First-principles data

Calculations on YMnSi (Pnma) with DFT-r2SCAN yield a crystallographic density D_x of 4.96 g/cm³, a ΔE vs. competing phases of 16 meV atom⁻¹, a cohesive energy of 4.66 eV per atom and an electronic DOS g(E_F) of 0.79 per eV per atom.

With r²SCAN+rVV10, we obtain for NdAuSb2 (P4/nmm) a crystallographic density D_x of 9.66 g/cm³, a ΔE vs. competing phases of 35 meV atom⁻¹ and an electronic DOS g(E_F) of 0.30 per eV per atom.

With DFT-r2SCAN, we obtain for ordered Zr0.5Ti1.5As (I4mm) a crystallographic density D_x of 6.31 g/cm³, a ΔE vs. competing phases of 20 meV atom⁻¹, a cohesive energy of 5.25 eV per atom and an electronic DOS g(E_F) of 0.51 per eV per atom.

Calculations on CuTi6N4 (R-3m) with DFT-r2SCAN yield a crystallographic density D_x of 5.41 g/cm³, a ΔE vs. competing phases of 109 meV atom⁻¹, a cohesive energy of 6.07 eV per atom and an electronic DOS g(E_F) of 0.62 per eV per atom.

With DFT-r2SCAN, we obtain for Bi5Ru2O12 (C2/m) a crystallographic density D_x of 8.73 g/cm³, a ΔE vs. competing phases of 22 meV atom⁻¹ and a cohesive energy of 4.29 eV per atom.

With r²SCAN+U, we obtain for BaFeF4 (Cmc2_1) a crystallographic density D_x of 4.88 g/cm³ and a ΔE vs. competing phases of -4 meV atom⁻¹. In the lab, it shows a density of 4.74 g/cm³.

With DFT-r2SCAN, we obtain for Ge2ON2 (Cmc21) a crystallographic density D_x of 4.53 g/cm³, a ΔE vs. competing phases of 9 meV atom⁻¹ and a cohesive energy of 4.65 eV per atom.

With DFT-r2SCAN, we obtain for ZrAl3-type MgPd3 a crystallographic density D_x of 9.39 g/cm³, a ΔE vs. competing phases of -9 meV atom⁻¹, a cohesive energy of 3.97 eV per atom and an electronic DOS g(E_F) of 0.94 per eV per atom.